Simulation summary

SiH2Cl2 adsorbed on Si-terminated MnP-type RhSi(011) (axes b < a < c) precovered with 20.2 Rh per nm², slab area 1.58 × 10⁻¹⁴ cm² per cell / RPBE//rev-vdW-DF2 (remark: the same calculation in rev-vdW-DF2 missed its lab check on clean surfaces; an adsorbed state may be short-lived; it may split as it lands) / surface binding energy of the adsorbate, E_b (negative if bound) 0.09 eV
scission of the Si-N bond of Si(OH)3-NH2 (a Si3N4 model cluster) by HF2⁻ in aqueous solution, no further explicit waters, etchant at 1 mol/L, an alternative to the lowest path found, associative path / ωB97M-V/C-PCM//B3LYP-D4 (remark: this method missed its lab check; with so few waters the barrier may be far off; ωB97M-V's Si-N barriers are far below those from measured etch rates) / effective activation Gibbs energy at 25 °C (maximum rise above the lowest preceding minimum, reactants included) 61.5 kJ/mol
gas-phase dissociative electron attachment e⁻ + ScCp2(SiH3) → ScCp(SiH3) + Cp⁻ / PBE0-D3(BJ)//ωB97X-D3(BJ) (remark: not checked against measurements) / thermochemical reaction threshold ΔE(0 K) 2.64 eV
hydroxylated bixbyite In2O3(111), with 3.4 bridging OH per nm², gain peak (mostly the O-H stretch of hydrogen-bonded OH bonded to three In) in the infrared difference spectrum (after less before, reacting groups only, field normal to the surface, 20 cm-1 line width) of the step O-H* + HfCl4 → O-HfCl3* + HCl, 1.8 nm² cell / r2SCAN+rVV10 (remark: not checked against measurements; the product may have lower forms) / gain in integrated IR intensity per cell, taken as that of one line of matching height 140 km/mol
the gas-phase ligand exchange BH(CH3)2 + SiH4 → BH2CH3 + SiH3CH3 / ωB97M-V//ωB97X-D3(BJ) (remark: not checked against measurements) / H(TS) − H(separated reactants) at 298 K on the singlet (S = 0) surface 92.9 kJ/mol
decomposition of surface-bound (CH3)2NNH2 to surface-bound CH3N(CH2)NH2 and H on Mo(110) with 3.6 coadsorbed PF3 per nm², slab area 1.12 × 10⁻¹⁴ cm² per cell / rev-vdW-DF2 / breaking C-H bond distance at the TS 1.47 Å / rigid-slab imaginary frequency at the first-order saddle point, given as a positive number 1077 1/cm / net Bader charge on the adsorbate in the activated complex -0.14 e / E_ZPE(TS) − E_ZPE(IS) -0.16 eV
ZrCp(NMe2)3 adsorbed on α-cristobalite SiO2(101) with 4.9 F per nm², molecular adsorption, coverage 0.61 nm⁻² / r2SCAN+rVV10 (remark: at best metastable, as a reacted form is lower in r2SCAN+rVV10) / deformation energy of the surface 0.01 eV / deformation energy of the adsorbate 0.02 eV / interaction energy of the deformed adsorbate and surface -0.67 eV / dispersion component of the adsorption energy from the nonlocal correlation functional -0.49 eV
single-layer MoS2 loaded with 5.7 nm⁻² of added O, recoil ejection of S from the surface, kick along the outward normal to the S atom, which has 2 S-Mo and 1 S-S bonds to the surface and lies 4.55 Å below the highest atom, 1.40 nm² cell at 0 K / RPBE on r2SCAN geometries (remark: not checked against measurements) / single-point removal energy of neutral S with no geometry optimization 4.27 eV
zinc-blende GaAs (F-43m), Mg on Ga's site next to Si on As's site, charge 0, atom: Ga with 1 Si at 2.38 Å and 3 As at 2.45 to 2.51 Å, 2.4 Å from the defect / r2SCAN ΔSCF (remark: such values missed their lab check, which had only other elements; one k-point can split like atoms by about 0.3 eV) / initial-state component of the gallium 2p XPS chemical shift, referenced to the defect-free host -0.16 eV
fluorinated wurtzite ZnO(0001), with 5.6 bridging F per nm², surface F atom (bonded to H and Zn; 0.7 Å above the adsorbate-free surface's top heavy atom; one of 2 alike) beside reacted acetic acid (split into C2H3O2 (on Zn) and H (on F)), at a coverage of 0.92/nm² / r2SCAN on r2SCAN+rVV10 geometries (remark: the slab has an unscreened polarization field; other products may be lower) / Bader charge on F in the ground state -0.77 e / final-state Bader charge of F, including the core-hole charge 0.01 e / range (max − min) of F 1s shifts over like atoms in the initial-state approximation 0.07 eV
amorphous indium gallium zinc oxide with an atomic ratio of In:Ga:Zn = 3:1:1, In atom (bonded to 5 O and 1 H; to 5 O without the defect; 2.22 Å from the defect) at an O vacancy with one H 2.9 Å away (charge -1; as H on metal; the missing O was bonded to 2 In, 1 Ga and 1 Zn; the metals nearest to the vacant site are Ga at 1.4 Å, In at 2.0 Å, In at 2.2 Å, Zn at 2.4 Å and Ga at 3.2 Å) / HSE06 on r2SCAN geometries (remark: such values missed their lab check, which had only other elements; a learned potential made the glass; the structure isn't a minimum in HSE06; it may ionize in a larger cell; metals trap two of the electrons, and in HSE06 such forms are almost never as stable as charge +1) / ¹¹⁵In nuclear quadrupole coupling constant (C_Q) 252 MHz
diamond cubic Si (Fd-3m), Sb on Si's site next to Te on Si's site, net spin 1 μB at charge +2 and 0 μB at charge +1 / r2SCAN (remark: it has rearranged away from the named sites; the pair isn't bound at some charges; this method missed its lab check) / ε(2+/+) − E_v 0.08 eV / E_c − ε(2+/+) 0.69 eV
CH3C(O)2CC(O)O* fragmentation step giving CH3C(O)O* + CC(O)O* on an Rh(100) slab / harmonic transition-state theory on RPBE//rev-vdW-DF2 / log10(k_1/s⁻¹), forward step, T = 200 °C 7.8 / log10(k_1/s⁻¹), forward step, T = 300 °C 8.8 / log10(k_1/s⁻¹), forward step, T = 400 °C 9.6 / log10 k_b (s⁻¹ per site, unit coverages) at 300 °C -6.7
amorphous Si3N4 with 4.3 × 10¹⁴ F/cm² and 4.3 × 10¹⁴ NH/cm², etch step (*N)3SiF + CF4(g) → (*N)2SiF2 + *N(CF3) (CF4 breaking the Si-N back bond), cleavage of the 1.73 Å bond of the Si initially coordinated by F at 1.58 Å and N at 1.73, 1.77 and 1.80 Å, cell area 1.16 nm² / HSE06-D3(BJ)//r2SCAN+rVV10 (remark: not checked against measurements; one patch of a glass that a learned potential made; one site of one small amorphous model; the surface is metastable, as it has a lower form) / energy change on adsorption of the intact reactant (negative if bound) -0.23 eV / reaction energy at the most favourable site found (product relative to separated reactants) -0.73 eV
monoclinic Al7BN8 (Cm), Ar_i defect, ordered phase of the alloy / HSE06 (remark: the guest may have taken a host atom's site) / shortest Ar–Al separation, defect charge +3 2.39 Å / shortest Ar–Al separation, defect charge +2 2.44 Å
cubic SrTiO3 (Pm-3m) containing 6.2×10²⁰ cm⁻³ substitutional Ce on Ti sites (3.7% site fraction), neutral dopants in a periodic supercell, undoped r2SCAN lattice parameters, without SOC / r2SCAN (remark: not checked against measurements; forms that distort the whole host were lower) / mean energy of the Ce f level in the conduction band (above the valence band edge) 3.37 eV / bottom of the Ce f level in the conduction band (above the valence band edge) 2.91 eV / top of the Ce f level in the conduction band (above the valence band edge) 3.95 eV / filling of the Ce f level in the conduction band 0.0 % / share on Ce of the Ce f level in the conduction band 57 %
3C-carborundum, Co_Si defect, 3C polytype, charge state -1, S = 2, approximately D_2d symmetry / HSE06 / net spin magnetization summed over all C sites 0.95 electrons / net spin magnetization summed over all Co sites 2.82 electrons / net spin magnetization summed over all Si sites 0.22 electrons
clean Co(0001), F atom (bonded to 3 Co of the surface) of adsorbed atomic F, at a coverage of 1.19/nm² / PBEsol ΔSCF on r2SCAN+rVV10 geometries (remark: not checked against measurements) / F 1s binding energy shift relative to F bonded to H in gas-phase HF (work function of the adsorbate-free surface added) -5.34 eV
gallium mononitride, V_Ga–Zn_Ga center, charge -1, spin 3/2, about C1 symmetry, nucleus: N with 3 Ga at 1.93 Å, 3.54 Å from the atom with the most spin / HSE06 / principal component of A(¹⁴N) with the smallest absolute value -0.17 MHz / ¹⁴N HFC principal value A_ii (second largest in magnitude) -0.21 MHz / largest-magnitude principal value of the ¹⁴N hyperfine tensor 36.7 MHz / core-polarization contribution to the ¹⁴N isotropic hyperfine coupling constant -12.5 MHz
wurtzite AlN(0001) capacitor with shorted NiAl(110) electrodes, 8 cation planes thick, CsCl-type NiAl strained to fit the film, abrupt single-domain model, polarized from bottom to top, with one N moved from the film's outermost layer into the electrode at the top interface, one per 42 Å², neutral cell, planes counted from the interface that the polarization points away from / r2SCAN+rVV10 (remark: not checked against measurements; the electrode is strained by up to 6.0%) / out-of-plane polar cation–anion displacement in cation layer 7 0.59 Å
a 6-atom Co cluster on bare rutile TiO2(110), unreacted with the surface / PBEsol (remark: the same calculation in r2SCAN+rVV10 missed its lab check; depends on the slab's thickness) / flat-lying to heaped or upright conversion energy -0.68 eV
H interstitial near the o-HfO2(100)/a-SiO2 interface, site in a-SiO2 at 6.4 Å from interface no. 1, bound to 1 O in the +1 state and to 1 Si in the -1 state / HSE06 (remark: one site in one model; a metastable level; the H stays a proton, with its electrons on the stack's own atoms; this method missed its lab check) / (+1/0) charge transition level above the VBM of orthorhombic HfO2 4.71 eV / (+1/0) defect level below E_C of o-HfO2 1.32 eV / defect level (+1/0) above E_V of a-SiO2 5.17 eV / trap depth below the conduction band of amorphous SiO2, +1/0 transition 2.30 eV
aqueous cleavage of the Si-O bond of Si(OH)3-OSO2OH (a cluster model of SiO2 in sulfuric acid) by HO2⁻ (keeping its O-O bond), extra explicit waters: 3, etchant: 1 M, mechanism: associative / LC-ωPBE-D3(BJ)/SMD//B3LYP-D4 (remark: this method missed its lab check) / ΔG of the product complex vs. separated reactants (25 °C) -117.9 kJ/mol
amorphous In-Zn oxide (In:Zn = 1:1), In atom (with a share of the trapped electrons; neighbours O at 2.11, 2.14, 2.26 and 2.46 Å; nearest metal In at 2.83 Å; 1.69 Å from the defect) at an O vacancy with one H 4.6 Å away (charge -1; as H on metal; the missing O was bonded to 3 In and 1 Zn; the metals nearest to the vacant site are In at 1.7 Å, In at 2.3 Å, In at 2.5 Å, In at 2.5 Å and Zn at 3.5 Å) / HSE06 on r2SCAN geometries (remark: such values missed their lab check, which had only other elements; a learned potential made the glass; it may ionize in a larger cell; metals trap two of the electrons, and in HSE06 such forms are almost never as stable as charge +1) / ¹¹⁵In nuclear quadrupole coupling constant (C_Q) -172 MHz / asymmetry parameter of the nuclear quadrupole interaction 0.67